Calculated properties

O atom adsorbed on Rh(111) precovered with 1.9 methylcyclopentadienyl (MeCp) groups per nm², simulation cell of 1.57 nm² in the surface plane by RPBE//rev-vdW-DF2 (remark: the same calculation in rev-vdW-DF2 missed its lab check on clean surfaces; the clean surface's cell may differ in width) → shift in adsorption energy vs. the clean surface (positive if weaker) -0.04 eV